Calculated properties

1. MgMnAu6 in C2/m: DFT (r2SCAN) bulk modulus B0 132 GPa